According to GFN1-xTB (tight binding), ordered In<sub>0.25</sub>Al<sub>0.75</sub>P (No. 38) (-1% isotropic strain within the (100) plane) has a volume per atom of 22 Å³/atom.

According to r2SCAN, Sr<sub>2</sub>LuNbO<sub>6</sub> (No. 12) has a calculated minimum direct energy gap of 3.610 eV.

At the HSEsol level, W<sub>2</sub>Mo<sub>2</sub>SeTe<sub>7</sub> (No. 156) shows a calculated minimum direct energy gap of 0.893 eV.

At the PBEsol level, carborundum (No. 82) shows a G<sub>VRH</sub> of 149.9 GPa, an E<sub>VRH</sub> of 359.0 GPa, an elastic tensor component C<sub>11</sub> of 364.0 GPa, an elastic tensor component C<sub>12</sub> of 93.89 GPa and an elastic tensor component C<sub>13</sub> of 122.2 GPa. In experiments on SiC (alpha, P63mc), the Young's modulus is 483 GPa (single crystal, whisker, along its axis). In experiments on SiC (phase not stated), the shear modulus is 169 GPa (296 K, listed among synthetic fibers).